First-principles data

DFT-PBEsol gives the (110) surface of CuTlSe2 (I-42d) (4.1 Å film) a surface energy per unit area of 0.31 J m⁻².
PET-MAD-S 1.6 (machine-learned potential) predicts that AlIn₄As₂Sb₃(010) surface (Cm, #8) (film 8.9 angstroms in thickness) has a surface energy per unit area of 0.52 J m⁻².
DFT-PBE predicts that the (111) surface of antifluorite Mg2Sn (Fm-3m) (3.9 Å film) has a surface energy per unit area of 0.50 J m⁻².
WC gives the (001) surface of rutile SnO2 (P42/mnm) (8.0 Å film) (remark: doubtful: it includes the strain energy of another functional's geometry) a surface energy per unit area of 2.07 J m⁻².